DFT results

Q: What does RPBE give for substitutional Nb on the Sc site (Nb_{Sc}) in Al3Sc (Pm-3m, No. 221) (remark: not checked against measurements)?
A: The formation energy relative to the most stable Nb site in the extreme Al-rich limit, where a native defect has zero formation energy is 0.00 eV, the formation energy relative to the most stable Nb site in the extreme Sc-rich limit, where a native defect has zero formation energy is 0.56 eV and the defect formation energy relative to the lowest-energy Nb site, with chemical potentials halfway between their extremes is 0.00 eV.

Task: estimate the r2SCAN + defect scattering theory result for an interstitial H atom (H_{i}) in NbSi2 (P6_222, No. 180) (remark: not checked against measurements).
Answer: Δρ_0,avg/c in the dilute limit 3.07 μΩ cm per at.%, dilute-limit defect resistivity per at.% for current along a 3.87 μΩ cm per at.% and specific residual resistivity along the c axis (dilute limit) 1.46 μΩ cm per at.%

Q: What does transition-state theory on ωB97M-V//r2SCAN+rVV10 give for tricarbonyl(1,3-cyclohexadiene)ruthenium adsorbed on amorphous SiO2 with 4.1 OH per nm² (1.45 nm² cell, gas at 10 Pa) (remark: not checked against measurements; one patch of a glass that a learned potential made; the slab has a lower form)?
A: The log10 θ_mol,eq (fractional, non-reactive) at 250 °C is -6.7.

Task: estimate the r2SCAN+rVV10 result for tetragonal (P42/nmc) Hf0.5Zr0.5O2 co-doped with La on 3.12% and Ga on 3.12% of the cation sites, with compensating vacancies on 1.56% of the O sites (stress-free, one quasi-random Hf15Zr15LaGaO63 cell).
Answer: mean q_B(La) 2.15 e, mean q_B(Hf) 2.74 e, mean q_B(Zr) 2.69 e, mean q_B(Ga) 2.00 e and mean q_B(O) -1.36 e